PET-OMAD-S (machine-learned potential) run on Au7Pd (Fm-3m) finished: Hill-averaged shear modulus GH = 26.66 GPa, Hill-averaged Young's modulus = 75.95 GPa, C11 = 190.0 GPa, C12 = 156.3 GPa, C44 = 36.29 GPa, VRH Poisson's ratio = 0.424